Computed values

[r²SCAN ΔSCF on r²SCAN+rVV10 geometries] chlorinated (0001) surface of α-Al2O3 carrying 5.1 terminal (singly bonded) Cl and 5.1 bridging OH per nm², surface Al atom (bonded to 3 O and Cl, and to N of the adsorbate; 1.9 Å below the adsorbate-free surface's top heavy atom) beside the adsorbed product of the step O-H* + SiH2(NEt2)2 → O-SiH2(NEt2)* + HNEt2, adsorbed at an areal density of 0.73/nm² (remark: its lab check passed, but had no case like this; its calibration, in a metal, may not carry over; the product may have lower forms): Al 2p3/2 BE (vs. E_vac of the adsorbate-free surface, one-point calibration to experiment) = 81.04 eV
[HSE06 ΔSCF on r²SCAN+rVV10 geometries] hydroxylated monoclinic HfO2(001), with 7.6 bridging OH per nm², Al atom (bonded to 3 Cl, and to O of the surface) of intact adsorbed AlCl3, coverage 0.95 per nm² (remark: its lab check passed, but had no case like this; its calibration, in a metal, may not carry over; at best metastable, as a reacted form is lower): Al 2p3/2 BE (vs. E_vac of the adsorbate-free surface, one-point calibration to experiment) = 79.93 eV
[HSE06 ΔSCF on r²SCAN+rVV10 geometries] OH-covered β-Ga2O3(010) (terminal hydroxyl density 5.8 nm⁻², bridging hydroxyl density 5.8 nm⁻²), Al atom (in C2H6Al; bonded to 2 C, and to 3 O of the surface) of the adsorbed product of the step O-H* + AlMe3 → O-AlMe2* + CH4, adsorbed at an areal density of 0.73/nm² (remark: its lab check passed, but had no case like this; its calibration, in a metal, may not carry over; the product may have lower forms): Al 2p3/2 BE (vs. E_vac of the adsorbate-free surface, one-point calibration to experiment) = 77.64 eV
[PBEsol ΔSCF on r²SCAN+rVV10 geometries] pristine MgO (100) facet, Al atom (bonded to O and 2 C, and to O of the surface) of intact adsorbed AlMe2(OiPr), adsorbed at an areal density of 0.71/nm² (remark: its lab check passed, but had no case like this; its calibration, in a metal, may not carry over): Al 2p3/2 BE (vs. E_vac of the adsorbate-free surface, one-point calibration to experiment) = 77.19 eV
[PBEsol ΔSCF on r²SCAN+rVV10 geometries] pristine InAs (110) facet, Al atom (in C2H6Al; bonded to 2 C, and to 2 As of the surface) of the adsorbed product of the step AlMe3 → AlMe2* + Me*, adsorbed at an areal density of 0.64/nm² (remark: its lab check passed, but had no case like this; its calibration, in a metal, may not carry over; the product may have lower forms): Al 2p3/2 BE (vs. E_vac of the adsorbate-free surface, one-point calibration to experiment) = 77.76 eV